Computed values

When the band of the O-H stretch of hydrogen-bonded OH bonded to Si (one mode per cell) at the reacting site before the step Al-O-H* + Hf(NMe2)4 → Al-O-Hf(NMe2)3* + HNMe2 (earlier: AlMe3 monomer binds at O-H and loses Me as CH4, then H2O replaces the grafted group's Me with OH, releasing CH4 (twice)) on OH-terminated α-cristobalite SiO2(101) with 4.9 single Si-OH groups per nm² (1.6 nm² cell) is calculated with rev-vdW-DF2 (remark: such values missed their lab check in r2SCAN+rVV10), the harmonic frequency ω is 3080 cm-1.